First-principles data

Task: estimate the rev-vdW-DF2 result for atomic F on the stepped Mo(321) surface (lowest-energy site at a coverage of 1.8 F/nm²) (remark: this method missed its lab check on pure metals).
Answer: adsorption energy (F taken from gaseous HF minus ½ H2, negative if exothermic) -1.96 eV

Task: estimate the rev-vdW-DF2//r2SCAN+rVV10 result for H2S adsorbed on fluorinated rutile GeO2(110), with 5.6 terminal F and 5.6 bridging F per nm² (coverage 0.93 per nm², intact) (remark: not checked against measurements; depends on the slab's thickness).
Answer: adsorption energy (negative if bound) -0.36 eV

Q: What does r2SCAN-D4/SMD//B3LYP-D4 give for the aqueous cleavage of the Si-N bond of Si(NHSiH3)(OH)2-NHSiH3 (a cluster model of silicon nitride) by acid hydrolysis with H3O⁺ (3 further explicit waters, etchant at 1 mol/L, associative path) (remark: this method missed its lab check; ωB97M-V's Si-N barriers are far below those from measured etch rates)?
A: The Gibbs energy barrier at 25 °C (largest rise from the reactants or any minimum reached first) is 43.9 kJ/mol and the log10 of the Eyring rate per bond in s⁻¹ (25 °C, 1 mol/L of etchant) is 5.1.

Task: estimate the r2SCAN+rVV10 result for GaN (wurtzite), Sc content 50% of cation sites ((0001) film, +2% biaxial strain, one Ga24Sc24N48 SQS, lowest-barrier unconstrained switching path found, 48 f.u.) (remark: not checked against measurements).
Answer: switching barrier 43.5 meV per formula unit

Task: estimate the optB88-vdW//rev-vdW-DF2 result for the reaction Ru(CH2CHCH2)2(cod)* → Ru(CH2CHCH2)(CH2CCH2)(cod)* + H* on Ru(0001) (cod: 1,5-cyclooctadiene) (remark: the same calculation in rev-vdW-DF2 missed its lab check; it probably has a faster way to split).
Answer: activation barrier from the adsorbed reactant 0.52 eV and energy of the transition state relative to the gas-phase reactant -0.94 eV

Q: What does RPBE//rev-vdW-DF2 give for *NCCN → *CCN + *N over Rh(111)?
A: The activation barrier from the adsorbed reactant is 0.78 eV.

Q: What does PBEsol give for Bi-doped antipolar orthorhombic Pbca HfO2 with 6.25% Bi on the cation sites and 1.56% charge-compensating O vacancies on the O sites (unstressed, disorder represented by a single Hf30Bi2O63 quasirandom cell) (remark: not checked against measurements)?
A: The shortest edge of the pseudocubic cell is 5.007 Å, the middle edge of the pseudocubic cell is 5.082 Å and the longest edge of the pseudocubic cell is 5.247 Å.

Task: estimate the r2SCAN + dilute-defect thermodynamics result for an aluminum interstitial in AlNi (space group Pm-3m) (remark: not checked against measurements; a host atom left its site as it relaxed; may not be converged with the cell's size; may depend on the cell's size).
Answer: effective formation energy at low temperature (stoichiometric crystal) 5.87 eV